According to r²SCAN on r²SCAN+rVV10 geometries, a surface O atom (bonded to Si, and to Al of the adsorbate; 1.8 Å below the adsorbate-free surface's top heavy atom) beside reacted AlMe2(OiPr) (inserted into a surface Si-O bond) on dehydrated amorphous SiO2 with strained, exposed Si sites and 1.4 free OH/nm² (coverage 0.69 per nm²) (remark: one small patch, and a learned potential made the glass; the surface is metastable, as it has a lower form; other products may be lower) has a ground-state QTAIM charge of O of -1.63 e and a Bader charge of O with the core hole (hole charge included) of -0.90 e.
At the r²SCAN on r²SCAN+rVV10 geometries level, an O atom (in C5H9O2; bonded to C, and to Hf of the surface; one of 2 alike) of reacted tBuCOOH (split into C5H9O2 (on Hf) and H (on O)) on hydroxylated (-111) surface of monoclinic HfO2 with 2.3 terminal and 2.3 bridging OH groups per nm² (coverage 0.76 per nm²) (remark: other products may be lower) shows a ground-state QTAIM charge of O of -1.25 e, a Bader charge of O with the core hole (hole charge included) of -0.73 e and a ΔN_Bader of the adsorbate (core-hole state minus ground state, overestimates charge transfer) of 0.19.
According to r2SCAN meta-GGA, C on Al's site next to interstitial O in alpha-Al2O3 (space group R-3c) (charge -1, atom: O with 1 C at 1.17 Å, part of the defect) has an O Bader charge q (ground state) of -1.13 e and a Bader charge difference Δq of O (defective minus pristine crystal) of 0.54 e.